Computed values

CuRh2Te4 (space group #227) by RPBE (remark: −2.29 eV on another face) => O adsorption energy minus OOH adsorption energy (RPBE) -1.84 eV